Formula  Case  Functional  Remark  A$_{iso}$(¹⁷⁷Hf) [MHz]  Dipolar ¹⁷⁷Hf hyperfine coupling constant T (A∥ = a$_{iso}$ + 2T) [MHz]
monoclinic hafnium oxide  oxygen-site vacancy, charge -2, spin 1, on the O site with 4 Hf at a mean 2.20 Å, about C1 symmetry, nucleus: Hf with 6 O at 2.10 to 2.26 Å, with the most spin  r²SCAN on HSE06 geometries  hardly checked against measurements for such a metal; the ground state is unsure; the orbital term is left out, and may be large; the isotropic part lacks core polarization  22.5  -2.73